a free-standing (-111) film of 6 cation layers cut from monoclinic (P21/c) ZrO2 (bare, doped with 1 Al for Zr and 1 interstitial H per 44 Å² cell, dopants in the outermost cation layer) was studied in one-shot HSE06 on r2SCAN+rVV10 orbitals and geometries (remark: the same calculation in r2SCAN+rVV10 missed its lab check), where its segregation energy from the film's middle (negative if favorable) equals -1.282 eV per Al.
Within PBEsol on r2SCAN+rVV10 geometries, a free-standing (101) film of 6 cation layers cut from tetragonal (P42/nmc) HfO2 (indexed on a 3.6 × 3.6 × 5.2 Å cell, bare, doped with 1 Al for Hf and 1 F for O per 45 Å² cell, dopants in the second cation layer) (remark: the same calculation in r2SCAN+rVV10 missed its lab check; the doped film is only metastable; the doped film is only metastable with the dopants in the middle) is found to have a segregation energy from the film's middle (negative if favorable) of -0.238 eV per Al.